DFT results

When W on the Hf site complexed with La on the Zr site (WHf–LaZr) in ordered Hf0.5Zr0.5O2 (space group No. 7) (polar o-phase, (001) planes stacked Hf/Zr/Hf/Zr, q = 0, spin state S = 1/2, local symmetry ~C1) is calculated with PBEsol on HSE06 geometries, the net spin on all the Hf atoms is 0.01 electrons, the net spin on all the La atoms is 0.00 electrons, the net spin on all the O atoms is 0.25 electrons, the net spin on all the W atoms is 0.68 electrons and the net spin on all the Zr atoms is 0.06 electrons.